Computed values

Compound, Symmetry, Method, Incompressibility [GPa]
monoclinic C4TaWZr2, P2/m, DFT-PBEsol, 301